Calculated properties

1. α-cristobalite SiO2(101) with 4.9 single silanols per nm², band of the twist of CH2 bonded to C and O (the higher in wavenumber of 2 such; one mode per cell) at the reacting site after the step O-HfCl3* + glycol → O-HfCl2(OCH2CH2OH)* + HCl (earlier: HfCl4 binds at O-H and loses Cl as HCl), 1.6 nm² cell: PBEsol (remark: not checked against measurements; another conformer than in r2SCAN+rVV10; the product may have lower forms) infrared band strength per cell for out-of-plane polarisation 4.4 km/mol
2. Si(111):H with one H on every atop site, band of the antisymmetric C-H stretch of CH3 bonded to Si (6 modes per cell) at the reacting site after the step Si-H* + SiMe3(NMe2) → Si-SiMe3* + HNMe2, simulation cell of 1.2 nm²: rev-vdW-DF2 (remark: not checked against measurements; the product may have lower forms) infrared band strength per cell for out-of-plane polarisation 14 km/mol